Simulation summary

| Formula | Symmetry | Case | Method | Remark | Result |
|---|---|---|---|---|---|
| rock-salt zirconium nitride | - | +0.75% biaxial strain in the (001) plane | PET-MAD-S 1.6 (machine-learned potential) | - | energy relative to the unstrained cell 2.237 meV/atom; mean in-plane stress, positive in tension 3.808 GPa |
| orthorhombic Ti$_{3}$Nb$_{2}$N$_{5}$ | Immm | +2% biaxial strain in the (001) plane | DFT (PBEsol) | doubtful | energy relative to the unstrained cell 13.22 meV/atom |